Simulation summary

formula  symmetry  functional  remark  energy of mixing from GeTe and SnTe in the R3m structure [meV/atom]
rhombohedral ordered Sn$_{0.75}$Ge$_{0.25}$Te  R3m, #160  PET-OMAD-S (machine-learned potential)  -  15.57
monoclinic ordered Sn$_{0.5}$Ge$_{0.5}$Te  Pm, #6  DFT-PBE  doubtful: it includes the strain energy of another functional's geometry  20.32